DFT results

tetragonal MnCs3F7(1 0 0) surface in P4/mbm (top layer Cs, then F, from the bulk band edges) was studied in HSE06, where its electron affinity χ equals 3.0 eV.

V_Si in triclinic ordered Ge0.3125Si0.6875 in P1 (Wyckoff position 1a (1.0, 0.5, 0.5)) was studied in DD-RSH-CAM, where its (2+/+) defect level above the top of the valence band equals 0.00 eV, its (2+/+) defect level below the bottom of the conduction band equals 1.00 eV, its (+/0) defect level above the top of the valence band equals 0.19 eV and its (+/0) defect level below the bottom of the conduction band equals 0.82 eV.

rhombohedral Ca2NBr(10-11) surface in R-3m (top layer half a layer of Br, then Ca, from the bulk band edges) was studied in HSE06, where its ionization potential equals 5.1 eV.

Within r2SCAN with HSE06 band edges, Al on Ge's site in Ge3N4 in P31c (site 6c at 0.09 0.83 0.3) (remark: further charges may be stable) is found to have a (0/-) defect level above the top of the valence band of 0.92 eV and a (0/-) defect level below the bottom of the conduction band of 2.88 eV.

Within r2SCAN, tetragonal In2CuAgS4(1 0 1) surface in I-4 (top layer Ag, then S and, on the other side, top layer S, then In) is found to have a mean E_surf of 0.47 J/m² and a mean direction-averaged surface stress (tensile positive) of -0.1 N/m.

Interstitial N in ScWN3 in P21/m was studied in r2SCAN with HSE06 band edges (remark: further charges may be stable), where its (3+/+) defect level above the top of the valence band equals 1.00 eV, its (3+/+) defect level below the bottom of the conduction band equals 1.58 eV, its (+/0) defect level above the top of the valence band equals 1.52 eV, its (+/0) defect level below the bottom of the conduction band equals 1.07 eV, its (0/-) defect level above the top of the valence band equals 2.28 eV and its (0/-) defect level below the bottom of the conduction band equals 0.31 eV.

Within r2SCAN, orthorhombic Ta3Ti3Si4(0 0 1) surface in Amm2 (top layer half a layer of Si, then Ti2Si2) is found to have an E_vac − E_F of 4.8 eV.

Interstitial H in Sc2TeO6 in P42/mnm (in the growth that favours it most) was studied in r2SCAN with HSE06 band edges, where its formation energy with the Fermi level at midgap equals 0.54 eV.

A dilute Sr solute in B20 MnSi in P213 was studied in r2SCAN (remark: it replaces Mn; with a chemical potential of -0.6 eV for the replaced atom), where its solution energy relative to the elemental solute equals 5.22 eV.

Within r2SCAN with HSE06 band edges, F_Te in tetragonal Y2O2Te in I4/mmm is found to have a (+/0) defect level above the top of the valence band of 1.60 eV and a (+/0) defect level below the bottom of the conduction band of 0.05 eV.

Within r2SCAN with HSE06 band edges, O_i in tetragonal ordered Sr0.8Ca0.2O in I4/m (under the most favorable growth conditions for the defect) is found to have a formation energy with the Fermi level at midgap of 1.33 eV.

Within HSE06, orthorhombic ZrHf2N4(0 1 1) surface in Cmcm (top layer N, then N, Hf, N, Zr and Hf, from the bulk band edges) is found to have an electron affinity χ of 5.2 eV.

Within r2SCAN, a dilute Mn solute in C15 Co2Ti in Fd-3m (remark: it replaces Ti) is found to have a dissolution enthalpy under solute-saturated conditions of -0.04 eV, a volume difference relative to the pure host of -1.4 Å³ per solute atom and a μ_solute of 3.7 μB.

The (0001) surface of ZrMo2O8 in P-31c (ending in 3 O over 3 Mo, from the bulk band edges) was studied in r2SCAN+rVV10, where its electron affinity χ equals 5.6 eV.

Within HSE06, the (N_O–Ti_Hf) defect complex in baddeleyite-type HfO2 (remark: shallow levels aren't counted) is found to have a most negative stable charge state of -3 e.

N_O in monoclinic Ga2SrO4 in P21 (Wyckoff position 2a (0.43, 0.17, 0.26)) was studied in r2SCAN with HSE06 band edges, where its E_ZPL (hole capture, initial charge -1) equals 2.70 eV, its E_rel (h⁺ capture at q = -1) equals 0.98 eV, its avg. phonon energy (h⁺ capture at q = -1) equals 49 meV, its Huang–Rhys factor (lower bound) for hole capture in the -1 charge state equals 19.9, its classical activation energy for non-radiative capture of a hole by the defect with charge -1 equals 0.76 eV and its peak photon energy emitted if hole capture by the -1 charge state is radiative equals 1.73 eV.